sodium magnesium aluminum telluride NaMg2AlTe4 in No. 121; PET-MAD-S 1.6 (machine-learned potential); lowest Γ-point phonon frequency excluding acoustic modes (imaginary reported as negative): 48.32 1/cm; direction-averaged lattice contribution to the thermal conductivity at room temperature: 4.251 W/(m·K); basal-plane (⊥ c) lattice thermal conductivity at room temperature: 4.200 W/(m·K); c-axis κ_lat at room temperature: 4.353 W/(m·K); average lattice thermal conductivity of the isotopically pure crystal at room temperature: 4.358 W/(m·K)
GeCl4 in No. 121; HSE06+D3; lowest Γ-point phonon frequency excluding acoustic modes (imaginary reported as negative): 45.91 1/cm
Ti4RhAg intermetallic in No. 123; PBEsol; lowest Γ-point phonon frequency excluding acoustic modes (imaginary reported as negative): 92.44 1/cm; phonon-limited in-plane resistivity ρ_ab at room temperature: 20.95 μΩ-cm; phonon-induced electrical resistivity in the c direction at room temperature: 33.28 μΩ-cm; λ_ep: 0.248; mean free path of electrons at room temperature: 7.206 nm
InGaNBi in No. 156; PET-OMAD-S (machine-learned potential); lowest Γ-point phonon frequency excluding acoustic modes (imaginary reported as negative): 18.46 1/cm